Calculated properties

## tetragonal magnesium platinum gold antimonide Mg2PtAuSb2 (P-4m2, No. 115)
DFT-r2SCAN results
polycrystalline P-wave velocity: 4.117 km s⁻¹
transverse elastic wave velocity in the polycrystal: 2.206 km s⁻¹
ΘD (elastic): 263.4 K